Simulation summary

When GaGeLi2Mn4 (P4/mmm) is calculated with r²SCAN, the bulk modulus is 71 GPa.
When Mn2RuSn (I-4m2) is calculated with r²SCAN, the bulk modulus is 135 GPa.
When F4Mo3O4 (P3m1) is calculated with r2SCAN+rVV10, the bulk modulus is 49 GPa.
When O4RuTi (I4_1/a) is calculated with r²SCAN, the bulk modulus is 252 GPa.
We ran r²SCAN on BeLi2O2 (Ibam) and found that its bulk modulus is 113 GPa.
We ran r²SCAN on N3PtV4 (P6_3/mmc) and found that its bulk modulus is 260 GPa.
We ran r²SCAN on Ge2W (I4/mmm) and found that its bulk modulus is 191 GPa.
When CrN2W (Amm2) is calculated with r²SCAN, the bulk modulus is 276 GPa.
We ran r2SCAN+rVV10 on GaSbSeSi (R3m) and found that its bulk modulus is 31 GPa.
When VCrCo2Si2 (Pmc21) is calculated with r²SCAN, the bulk modulus is 176 GPa.
When Mn2Si3Ti3 (P6_3/mcm) is calculated with r²SCAN, the bulk modulus is 149 GPa.
When Mg3N12W7 (P-31m) is calculated with PBEsol, the bulk modulus is 277 GPa.
When NbV6W2 (P-3m1) is calculated with r²SCAN, the bulk modulus is 183 GPa.
We ran r²SCAN on As2CoFe (Cm) and found that its bulk modulus is 59 GPa.
When AgO3Sb (Pn-3) is calculated with r²SCAN, the bulk modulus is 98 GPa.
We ran r²SCAN on B8ScZr3 (P6/mmm) and found that its bulk modulus is 232 GPa.